Calculated properties

At the HSE06 level, Na2UF6 in Immm shows a theoretical min. direct gap of 3.63 eV.